Computed values

MgAuZn2Se4 (I-42m); WC; density of states within about 0.2 eV of the Fermi level 0.584 states/eV per atom
LaAg2Al2 (I4/mmm, No. 139), biaxially strained by +0.75% in the (110) plane; PBEsol; density of states within about 0.2 eV of the Fermi level 0.659 states/eV per atom; energy relative to the unstrained cell 0.844 meV/atom; mean in-plane stress, positive in tension 0.822 GPa
La4O (Pm-3m, No. 221), -2.4% biaxial strain in (110), no Poisson relaxation; HISS; density of states within about 0.2 eV of the Fermi level 0.938 states/eV per atom; energy relative to the unstrained cell 11.84 meV/atom; mean in-plane stress, positive in tension -2.932 GPa
Co4Ni5 (I4/mmm, No. 139); r2SCAN; density of states within about 0.2 eV of the Fermi level 0.995 states/eV per atom; spin polarisation near the Fermi level -72.68 %; largest spin moment on one atom 1.949 μB
Rh2PdSb (I4/mmm, No. 139); OFR2; density of states within about 0.2 eV of the Fermi level 1.004 states/eV per atom; mean Fermi velocity 3.108 10⁵ m/s
Pt6Al2B (Fm-3m); HSEsol+SOC; density of states within about 0.2 eV of the Fermi level 0.318 states/eV per atom
AgSbSn (I4mm, No. 107); HSE06 (remark: doubtful: it relaxed to a cell whose proportions differ from the given one's by over 8%); density of states within about 0.2 eV of the Fermi level 0.323 states/eV per atom; mean Fermi velocity 10.72 10⁵ m/s
BaRh2GaAs (I4mm, No. 107), biaxially strained by -1% in the (100) plane; optB88-vdW; density of states within about 0.2 eV of the Fermi level 0.324 states/eV per atom; energy relative to the unstrained cell 1.613 meV/atom; mean in-plane stress, positive in tension -1.129 GPa